First-principles data

## silicon, Te-O pair (Te_Si–O_i), charge state +2
DFT (r2SCAN) results
remark: such values missed their lab check; one k-point can split like atoms by about 0.3 eV; the frozen core may make Si's shifts 10 to 20% too large
initial-state Si 2p binding-energy shift from the perfect crystal (one atom 3.8 Å from the defect's centre, the higher in value of 2 sorts there): 1.24 eV
initial-state Si 2p binding-energy shift from the perfect crystal (mean over 2 atoms 4.6 Å from the defect's centre): 0.63 eV
initial-state Si 2p binding-energy shift from the perfect crystal (one atom 4.7 Å from the defect's centre): 0.26 eV
initial-state Si 2p binding-energy shift from the perfect crystal (one atom 4.9 Å from the defect's centre): 0.64 eV
initial-state Si 2p binding-energy shift from the perfect crystal (one atom 5.3 Å from the defect's centre): 0.57 eV